DFT results

Task: estimate the r2SCAN+rVV10 result for the reaction Ga(C2H5)3(g) → Ga(C2H5)2* + C2H5* (dissociative adsorption) at the two atoms of one dimer (bare As and bare As) on clean InAs(001)-β2(2×4) (dimer in the top layer, surface cell of 2.96 nm²).
Answer: Ga-As bond length of the newly formed bond in the product 2.50 Å and C-As bond length of the newly formed bond in the product 1.99 Å